Simulation summary

RPBE predicts that silver impurity at the CSL Σ5 (210)[001] symmetric tilt boundary in fcc rhodium (0.81 nm² per solute atom) (remark: the same calculation in r2SCAN missed its lab check) has an E_seg at the most favorable segregation site, relative to a substitutional site in bulk Rh (negative if bound) of -0.78 eV.